Compound & Case & Functional & Remark & Result \\
\hline
CO on O-precovered Ru(0001) (7.9 O/nm²) & 1.02 nm² surface supercell & optB88-vdW//rev-vdW-DF2 & the same calculation in rev-vdW-DF2 missed its lab check on clean surfaces & ΔE_ads (negative for stable adsorption) -1.60 eV; coverage-induced change in adsorption energy from the clean surface (positive if weaker) 0.39 eV \\
(benzene)(1,3-cyclohexadiene)ruthenium adsorbed on Si(100)-(2×1), with one H on each dimer atom & coverage 0.85 × 10¹⁴ cm⁻², molecular state & RPBE-D3//r²SCAN+rVV10 & not checked against measurements & binding energy to the surface (negative if bound) -0.55 eV \\
HNMe2 adsorbed on fluorinated monoclinic HfO2(-111), with 18.3 F per nm² & coverage 0.76 per nm², intact & RPA@PBEsol//r²SCAN+rVV10 & not checked against measurements; the surface is metastable, as it has a lower form; a bond of the surface opens & binding energy to the surface (negative if bound) -1.37 eV \\
phenol adsorbed on amorphous Al2O3 with 7.2 OH per nm² & coverage 0.90 × 10¹⁴ cm⁻², molecular state & rev-vdW-DF2//r²SCAN+rVV10 & not checked against measurements; one small patch, and a learned potential made the glass; the surface is metastable, as it has a lower form & binding energy to the surface (negative if bound) -1.08 eV \\